Calculated properties

tetragonal Cu4Ga3AlTe8 (P-4m2, No. 115) | r2SCAN+rVV10 | atomic volume 27.0 Å³ per atom